Simulation summary

When CHf$_{2}$Sc$_{2}$Sn$_{2}$ in I4/mmm is calculated with DFT-r2SCAN, the bare Drude plasma energy is 2.59 eV, the lowest bare plasma energy over all polarisations is 2.35 eV, the lowest plasmon frequency is 16.24 eV, the absorptance averaged over the solar spectrum in the opaque limit is 52 %, the light transmittance τ$_{v}$ of a 10 nm layer is 25 % and the hyperbolic bandwidth is 0.00 eV. When B$_{2}$Co$_{2}$N$_{3}$Sc$_{3}$ in I4/mmm is calculated with DFT-r2SCAN, the mean atomic volume is 10.2 Å³/atom. When Mg2RhCu3 in R-3m is calculated with DFT-r2SCAN, the E$_{form}$ is -0.22 eV/atom. We ran DFT-r2SCAN on Co$_{5}$Sc in F$\bar{4}$3m and found that its CIE 1976 lightness is 82, its redness (a*) is 3, its b* (CIELAB color) is 0.00 and its chroma (C*$_{ab}$) is 3.